compound; space group; method; remark; energy relative to the Fd-3m phase [meV atom⁻¹]
Mg2TiO4; Pbam, orthorhombic; PET-MAD-S 1.6 (machine-learned potential); -; 65.97
Cu2In; I4/mmm, tetragonal; PBEsol+D3; doubtful: it includes the strain energy of another functional's geometry; 52.22